At the r2SCAN+rVV10//rev-vdW-DF2 level, the dissociation of adsorbed CH₃CH₂I to adsorbed CH₂CH₂I and H on Ru(0001) with 2.5 preadsorbed acetylacetonate ligands per nm² (1.59 nm² cell, acac: acetylacetonate) (remark: the same calculation in rev-vdW-DF2 missed its lab check on clean surfaces' barriers; an adsorbed state may be short-lived; the barrier may be too high, as the path starts above the reactants' lowest state) shows a reverse activation barrier from the separately adsorbed products of 1.15 eV.
According to r2SCAN+rVV10//rev-vdW-DF2, the decomposition of SiH₃CH₃* to CH₃* + SiH₃* on the (100) face of CoSi terminated by both cobalt and silicon and carrying 20.5 Co adatoms per square nanometer (A = 1.17 nm²) (remark: the same calculation in rev-vdW-DF2 missed its lab check on clean surfaces' barriers; the energy of spin polarization is rev-vdW-DF2's; an adsorbed state may be short-lived; the path may rise further; only an estimate, as no saddle converged; the slab's lower magnetic state isn't used; further bonds break past the saddle) has a reverse activation barrier from the separately adsorbed products of 0.88 eV.
At the RPBE//rev-vdW-DF2 level, the surface step Si₂H₆* + Cl* → SiH₃SiH₂* + HCl* on the Si-terminated NbSi₂(101̄2) surface carrying 9.1 preadsorbed Cl per nm² (A = 1.53 nm²) (remark: the surface itself rearranges; the layer rearranges into a lower form than its reference; the layer rearranges into a higher form than its reference, and a lower one may exist; an adsorbed state may be short-lived; the layer has a lower arrangement that the search missed; the barrier may be too high, as the path starts above the reactants' lowest state; the search may have missed a lower arrangement of the layer; may include a further rebuilding of the surface) shows a reverse activation barrier from the separately adsorbed products of 1.38 eV.
According to rev-vdW-DF2, the reaction SiH2I2* → SiHI2* + H* on Si-terminated Mo3Si(110) precovered with 3.0 CO per nm² (1.35 nm² cell) (remark: this method missed its lab check on clean surfaces' barriers) has a reverse activation barrier from the separately adsorbed products of 0.44 eV, an energy of the transition state relative to the gas-phase reactant of -1.69 eV and an energy of the transition state less that on the clean surface, both relative to the gas of 0.08 eV.
According to optB88-vdW//rev-vdW-DF2, the reaction SiH₄(a) + I(a) → SiH₃(a) + HI(a) on Si-terminated (112) tetragonal MoSi₂ precovered to 5.6 I per nm² (A = 1.24 nm²) (remark: the same calculation in rev-vdW-DF2 missed its lab check on clean surfaces' barriers; the surface itself rearranges; the search may have missed a lower arrangement of the layer) has a reverse activation barrier from the separately adsorbed products of 0.95 eV and an energy of the transition state less that on the clean surface, both relative to the gas of 1.33 eV.
At the r2SCAN+rVV10//rev-vdW-DF2 level, the reaction Rh(cyclo[CCHCHCHCH])* → Rh* + cyclo[CCHCHCHCH]* on Si-terminated MnP-type RhSi(011) (axes b < a < c) precovered with 15.2 Si per nm² (1.58 nm² cell) (remark: the same calculation in rev-vdW-DF2 missed its lab check on clean surfaces' barriers; the saddle has no imaginary mode on a rigid slab; the surface itself rearranges) shows a reverse activation barrier from the separately adsorbed products of 0.99 eV and an energy of the transition state less that on the clean surface, both relative to the gas of -1.40 eV.
According to RPBE//rev-vdW-DF2, the reaction SiH2I2* → SiH2I* + I* on Si-terminated tetragonal WSi2(112) precovered with 4.0 N(CH3)2 per nm² (1.24 nm² cell) (remark: the barrier may be too high, as the path starts above the reactants' lowest state; the saddle has no imaginary mode on a rigid slab; the layer rearranges into a higher form than its reference, and a lower one may exist) has a reverse activation barrier from the separately adsorbed products of 2.00 eV and an energy of the transition state relative to the gas-phase reactant of 2.43 eV.